First-principles data

fluorinated monoclinic HfO2(-111), with 18.3 F per nm², after adding 3.1 HF per nm², one impact of a neutral 25 eV Ar atom, normal incidence aimed 1.60 Å from one F and 0.76 Å from another, these lying 2.5 Å and 3.6 Å below the top respectively, slab at 0 K, host's highest atom as depth zero with negative values above it | r²SCAN molecular dynamics (remark: one trajectory, not a mean) | depth of the projectile (at 364.4 fs) -2.92 Å
initially bare Si(100), with buckled dimers (p(2×2)), after adding 13.5 F per nm², one impact of a neutral 50 eV Ar atom, incident at 30° from the normal, on a line that passes 1.53 Å from F 1.0 Å above the top and 1.74 Å from F 0.9 Å above the top, slab at 0 K, depths below the host's highest atom, negative above it | r²SCAN molecular dynamics (remark: one trajectory, not a mean) | depth of the projectile (at 0.8 fs) -4.18 Å | depth of the projectile (at 5 fs) -3.62 Å | depth of the projectile (at 9.2 fs) -3.05 Å | depth of the projectile (at 13.5 fs) -2.50 Å | depth of the projectile (at 17.9 fs) -1.97 Å | depth of the projectile (at 22.3 fs) -1.47 Å
bare Mo(110), one impact of a neutral 25 eV Cl atom, incident along the normal, aimed at a point 0.1 Å from the highest Mo atom, on a line that passes 0.10 Å from Mo at the top and 1.47 Å from Mo 2.1 Å below the top, slab at 0 K, depths below the host's highest atom, negative above it | r²SCAN molecular dynamics (remark: one trajectory, not a mean) | depth of the projectile (at 38.1 fs) -2.28 Å